With r²SCAN+rVV10, we obtain for a top Al atom (originally bonded to 2 O and 2 F) carrying 2 Cl (the surface has 2 F fewer) on amorphous Al2O3 with 7.2 F per nm² (1.11 nm² cell) (remark: a state may be metastable; one patch of a glass that a learned potential made; the surface is metastable, as it has a lower form) a Bader charge on Al of 2.53 e, a combined Bader charge of the ligands of -1.65 e, an outward displacement of the Al atom of 0.47 Å, a length of the shortest bond between Al and a surface atom of 1.79 Å and a N$_b$(Al–surface), remaining of 2.
With r²SCAN+rVV10, we obtain for a top Al atom (originally bonded to 5 F) carrying 1 Me2amd (the surface has 1 F fewer; Me2amd = N,N'-dimethylacetamidinate) on amorphous-state AlF$_3$ (surface unit cell of 1.39 nm²) (remark: one site of one small amorphous model) a Bader charge on Al of 2.61 e, a combined Bader charge of the ligands of -0.78 e, an outward displacement of the Al atom of 0.16 Å, a length of the shortest bond between Al and a surface atom of 1.82 Å and a N$_b$(Al–surface), remaining of 4.